Simulation summary

Within r2SCAN meta-GGA, Al$_{2}$ZnSe$_{2}$S$_{2}$ in No. 6 is found to have a NN Al–S separation of 2.17 Å, a NN Zn–S separation of 2.32 Å and a NN Al–Se separation of 2.41 Å.

SnSrLiN in No. 107 was studied in r2SCAN meta-GGA, where its imaginary dielectric function ε$_{2}$ (interband only) at 3 eV equals 6.2 and its imaginary dielectric function ε$_{2}$ (interband only) at 5 eV equals 7.4.

MgCa$_{3}$Te$_{4}$ in No. 123 was studied in r²SCAN+rVV10, where its density of states effective mass for electrons equals 0.72 mₑ, its N$_{c}$ at room temperature equals 1.5e+19 cm⁻³, its energy of the next conduction band above the lowest one equals 0.07 eV, its effective mass of holes equals 0.63 mₑ, its hole DOS mass m$_{dh}$ equals 0.97 mₑ and its hole effective density of states (Nv) at room temperature equals 2.4e+19 cm⁻³.

Within r2SCAN meta-GGA, Cu$_{3}$Pt$_{4}$ in No. 12 is found to have a calculated band gap with SOC of 0.00 eV.

Within r²SCAN+U, VCrLiO$_{4}$ in No. 74 is found to have a net magnetization of 0.00 μB per atom.

afwillite (Ca$_{3}$Si$_{2}$O$_{6}$(OH)$_{2}$·2H$_{2}$O) was studied in r2SCAN meta-GGA, where its stiffness matrix element C$_{11}$ equals 130 GPa, its stiffness matrix element C$_{12}$ equals 40.8 GPa, its stiffness matrix element C$_{13}$ equals 55.3 GPa, its stiffness matrix element C$_{22}$ equals 126 GPa, its stiffness matrix element C$_{23}$ equals 47.2 GPa and its stiffness matrix element C$_{33}$ equals 152 GPa.

Ir$_{3}$ZrB$_{4}$ in No. 176 was studied in r2SCAN meta-GGA, where its Zr 4d partial density of states at the Fermi level per eV per Zr atom equals 0.64, its Ir 5d partial density of states at the Fermi level per eV per Ir atom equals 0.34 and its B 2p partial density of states at the Fermi level per eV per B atom equals 0.16.

Cs2AuIF8 in Immm was studied in r2SCAN meta-GGA, where its B/G ratio equals 2.45, its longitudinal elastic wave velocity (v$_{l}$) equals 2.52 km s⁻¹, its transverse sound velocity equals 1.30 km s⁻¹, its mean sound speed equals 1.45 km s⁻¹, its Debye temperature (Θ$_{D}$) equals 160 K and its amorphous limit of the lattice thermal conductivity equals 0.39 W m⁻¹ K⁻¹.

Within r2SCAN meta-GGA, Tl$_{3}$Rb$_{2}$CsF$_{6}$ in No. 12 is found to have an electric field gradient (EFG) V$_{zz}$ at cesium nuclei of -6.56 ×10²¹ V/m², a Cs quadrupolar asymmetry parameter η$_{Q}$ of 0.77, a Cs quadrupolar coupling constant C$_{Q}$ (absolute value) of 0.544 MHz, a position of the highest-frequency peak in the cesium NQR spectrum of 0.109 MHz, an electric field gradient (EFG) V$_{zz}$ at rubidium nuclei of -3.21 ×10²¹ V/m² and a Rb quadrupolar asymmetry parameter η$_{Q}$ of 0.12.

Within HSE06 hybrid DFT, TaKRb$_{2}$Se$_{4}$ in No. 121 is found to have a calculated lowest direct bandgap of 2.88 eV, a calculated band gap with SOC of 2.80 eV and a calculated direct gap E$_{g}$,dir with spin-orbit coupling included of 2.80 eV.

Within r²SCAN+U+rVV10, VInTl$_{2}$Br$_{6}$ in No. 2 is found to have an E$_{form}$ of -0.92 eV atom⁻¹.

SrPtCuSb2 in P4/nmm was studied in r2SCAN meta-GGA, where its imaginary dielectric function ε$_{2}$ (interband only) at 0.5 eV equals 56, its imaginary dielectric function ε$_{2}$ (interband only) at 0.75 eV equals 36, its imaginary dielectric function ε$_{2}$ (interband only) at 1 eV equals 21, its imaginary dielectric function ε$_{2}$ (interband only) at 1.25 eV equals 16, its imaginary dielectric function ε$_{2}$ (interband only) at 1.5 eV equals 14 and its imaginary dielectric function ε$_{2}$ (interband only) at 2 eV equals 7.1.